{"formula": "ordered Sn₂.₅Ge₀.₅C₂", "sg": "I4̄", "xc": "optB88-vdW", "remark": "doubtful: it includes the strain energy of another functional's geometry", "heat of formation [eV atom⁻¹]": 0.7}
{"formula": "Ba-Mg-Ag compound BaMgAg", "sg": "P4/nmm", "xc": "r²SCAN+rVV10", "heat of formation [eV atom⁻¹]": -0.2}
{"formula": "Ti2TaSi6", "sg": "C222", "xc": "SCAN+rVV10", "heat of formation [eV atom⁻¹]": -0.5}
{"formula": "Ag₂GeSe₂Te", "sg": "Imm2", "xc": "GAM", "heat of formation [eV atom⁻¹]": -0.2}
{"formula": "Sr-Ag-Zn-Ga compound SrAgZnGa", "sg": "R3m", "xc": "PET-OMat-S (machine-learned potential)", "heat of formation [eV atom⁻¹]": -0.3}
{"formula": "RuMoSi₄C₆", "sg": "P3m1", "xc": "OFR2", "heat of formation [eV atom⁻¹]": 0.1}
{"formula": "ordered HfPtSe₃.₅Te₀.₅", "sg": "P3m1", "xc": "rVV10", "heat of formation [eV atom⁻¹]": -0.8}
{"formula": "Sr-Sc-Ir compound SrScIr₄", "sg": "F4̄3m", "xc": "r2SCAN", "heat of formation [eV atom⁻¹]": -0.5}